HSE06 run on AlWCN (#156) (remark: doubtful: it includes the strain energy of another functional's geometry) finished: energy of formation = -0.19 eV per atom